Computed values

Task: estimate the DFT-HSE06 result for an O vacancy close to the SiO2/Si0.25Ge0.75(001) interface, with unstrained Si0.25Ge0.75 (interface 2, depth 1.6 Å into a-SiO2, 2 silicon neighbors) (remark: one site in one model; one charge is only metastable; this method missed its lab check).
Answer: energy of the +2/+1 transition level relative to the valence-band edge of Si0.25Ge0.75 -0.11 eV, E_CBM(Si0.25Ge0.75) − ε(+2/+1) 0.95 eV, ε(+2/+1) − E_VBM, a-SiO2 4.27 eV, thermodynamic transition level (+2/+1), energy below the conduction band minimum of amorphous SiO2 3.20 eV, energy of the +2/0 transition level relative to the valence-band edge of Si0.25Ge0.75 -1.28 eV and E_CBM(Si0.25Ge0.75) − ε(+2/0) 2.11 eV